Calculated properties

rev-vdW-DF2 run on elementary step BH3* + Cl* ⟶ BH2* + HCl* on Cl-precovered Rh(111) at 4.0 Cl per nm², 1.01 nm² cell (remark: this method missed its lab check on clean surfaces' barriers; an adsorbed state may be short-lived; only an estimate, as no saddle converged) finished: reverse activation barrier from the separately adsorbed products = 0.00 eV
optB88-vdW//rev-vdW-DF2 run on elementary step MoO2Br2* → MoOBr2* + O* on O-covered Mo(110) with 8.0 preadsorbed O atoms per nm², 1.12 nm² cell (remark: the same calculation in rev-vdW-DF2 missed its lab check on clean surfaces' barriers; the barrier may be far too high, as the path may not begin at the reactant's lowest pose; the saddle has no imaginary mode on a rigid slab; the layer rearranges into a higher form than its reference, and a lower one may exist) finished: reverse activation barrier from the separately adsorbed products = 0.46 eV, transition-state level on the energy profile, with the gas-phase reactant as zero = -3.15 eV, transition-state destabilisation relative to the clean surface, both energies referenced to the gas (positive = less stable) = 1.88 eV
rev-vdW-DF2 run on formation of CH2CC* and CH* from CH2C(C)CH* on ruthenium (0001) precovered with CN at an areal density of 3.9 × 10¹⁴ cm⁻², 1.02 nm² cell (remark: this method missed its lab check on clean surfaces' barriers; the layer rearranges into a higher form than its reference, and a lower one may exist) finished: reverse activation barrier from the separately adsorbed products = 1.07 eV
RPBE//rev-vdW-DF2 run on the reaction Si2H6* → SiH3SiH2* + H* on Si-terminated CoSi2(111) precovered with 3.6 CO per nm², 1.12 nm² cell finished: reverse activation barrier from the separately adsorbed products = 1.09 eV, transition-state level on the energy profile, with the gas-phase reactant as zero = 1.06 eV
RPBE//rev-vdW-DF2 run on SiCl3I(ads) → SiCl3(ads) + I(ads) on TiSi2(111) (C54 phase, Si termination, Si precoverage 8.8 nm⁻²), 1.36 nm² cell finished: reverse activation barrier from the separately adsorbed products = 1.49 eV, transition-state level on the energy profile, with the gas-phase reactant as zero = 1.04 eV
optB88-vdW//rev-vdW-DF2 run on splitting of surface-bound MoO2Br2 into adsorbed MoO2Br and one bromine adatom on the silicon-terminated (112) face of tetragonal MoSi2 precovered with 12.1 oxygen atoms per square nanometer, 1.24 nm² cell (remark: the same calculation in rev-vdW-DF2 missed its lab check on clean surfaces' barriers; the surface itself rearranges; the layer has a lower arrangement that the search missed; the layer rearranges into a higher form than its reference, and a lower one may exist; may include a further rebuilding of the surface) finished: reverse activation barrier from the separately adsorbed products = 2.02 eV
optB88-vdW//rev-vdW-DF2 run on the reaction Al(acac)(CH3)* → Al(acac)* + CH3* on Al-terminated θ-CuAl2(001) precovered with 10.9 O per nm², 1.46 nm² cell, acac: acetylacetonate (remark: the same calculation in rev-vdW-DF2 missed its lab check on clean surfaces' barriers; the surface itself rearranges; the layer rearranges into a lower form than its reference; an adsorbed state may be short-lived; the layer has a lower arrangement that the search missed; the barrier may be too high, as the path starts above the reactants' lowest state; counts from the reactant's rearranged layer; the top may be too high, as its layer is in a higher form than the reactant's; may include a further rebuilding of the surface; the path may rise further; only an estimate, as no saddle converged) finished: reverse activation barrier from the separately adsorbed products = 2.28 eV